DFT results

DFT-r2SCAN run on Sr2Ag2ZrS5 (C2/m, No. 12) finished: shear modulus = 31 GPa, Young's modulus = 80 GPa